DFT results

According to MS-PBEl, Ti6N (space group P-31m) (+1% biaxial strain in the (0001) plane) has an atomic volume of 15.8 Å^3/atom.
At the optB88-vdW level, SnPtS2Te2 (space group P2/m, #10) shows a K_0 of 35 GPa.